Within r²SCAN, IrSb in P63/mmc is found to have a bulk modulus of 178 GPa.
Within r²SCAN, monoclinic VTiZn$_{3}$N$_{5}$ in P2$_{1}$ is found to have a bulk modulus of 170 GPa.
Within r²SCAN, orthorhombic ScMg$_{4}$AgS$_{6}$ in Fddd is found to have a bulk modulus of 81 GPa.
Within r²SCAN, orthorhombic TaSc$_{3}$N$_{4}$ in Cmmm is found to have a bulk modulus of 248 GPa.
tetragonal Na$_{3}$PS$_{4}$ was studied in r2SCAN+rVV10, where its bulk modulus equals 29 GPa.
CsTl2CuTiTe4 in P212121 was studied in PBEsol, where its bulk modulus equals 18 GPa.
Within r²SCAN, monoclinic WTaNaSi$_{4}$O$_{14}$ in Pc is found to have a bulk modulus of 65 GPa.
Within r²SCAN, rhombohedral Mg$_{3}$Ge$_{2}$ in R$\bar{3}$c is found to have a bulk modulus of 59 GPa.
Within r2SCAN+rVV10, cubic RhBiTe in P2$_{1}$3 is found to have a bulk modulus of 108 GPa.
monoclinic HgAg$_{2}$GeSeS$_{3}$ in Cm was studied in r²SCAN, where its bulk modulus equals 53 GPa.
monoclinic Zr$_{4}$Na$_{3}$Se$_{7}$ in C2/m was studied in r²SCAN, where its bulk modulus equals 64 GPa.
Within r²SCAN, Ir3Ge2 in P-3m1 is found to have a bulk modulus of 227 GPa.
Li2BaNb4O8 in P21/m was studied in r2SCAN+rVV10, where its bulk modulus equals 163 GPa.
In experiments on InAgS2 (chalcopyrite, I-42d), the bulk modulus is 54.1 GPa. rhombohedral InAgS$_{2}$ in R$\bar{3}$m was studied in r²SCAN, where its bulk modulus equals 77 GPa.
monoclinic BiNaO$_{2}$ in C2/c was studied in r2SCAN+rVV10, where its bulk modulus equals 54 GPa.
spinel In$_{2}$MnO$_{4}$ was studied in r²SCAN, where its bulk modulus equals 150 GPa.
Ca2H2Te in I4/mmm was studied in r²SCAN, where its bulk modulus equals 45 GPa.
Within r²SCAN, hexagonal PbPt$_{2}$Sc in P6$_{3}$/mmc is found to have a bulk modulus of 139 GPa.
cubic ReAl$_{7}$La$_{4}$Sr$_{4}$O$_{24}$ in P$\bar{4}$3m was studied in r²SCAN, where its bulk modulus equals 189 GPa.
orthorhombic Zn$_{4}$PtNi$_{3}$ in Pmmm was studied in r²SCAN, where its bulk modulus equals 176 GPa.
triclinic CaLaO$_{4}$F in P1 was studied in r²SCAN, where its bulk modulus equals 80 GPa.
Within r²SCAN, CsAgCuNbTe4 in Ama2 is found to have a bulk modulus of 16 GPa.
Within r²SCAN, half-Heusler BiNiZr is found to have a bulk modulus of 115 GPa.
rhombohedral PtOs$_{3}$SrSb$_{12}$ in R$\bar{3}$ was studied in r²SCAN, where its bulk modulus equals 106 GPa.